DFT results

Within r²SCAN, H impurity at the hcp Ru (11-22)[1-100] symmetric tilt GB (interstitial, 4.23 solute atoms per nm²) is found to have a shortest H-Ru distance of 1.90 Å, a Bader charge of the H solute of -0.19 e and an expansion normal to the boundary, relative to the clean one of 0.05 Å.